Simulation summary

formula & system & method & remark & largest depth attained by H along the inward normal from the uppermost host atom (negative above it) [Å] & projectile–Ru d$_{min}$ over the whole run [Å] & highest recoil energy among the slab's ruthenium atoms [eV] \\
\hline
bare Ru(0001) & one impact of a neutral 25 eV H atom, incident along the normal, on a line that passes 0.77 Å from Ru at the top and 1.30 Å from Ru 2.0 Å below the top, slab at 0 K & r2SCAN molecular dynamics & one trajectory, not a mean; leaves out the loss to the electrons, which may be larger & 1.25 & 0.83 & 0.73 \\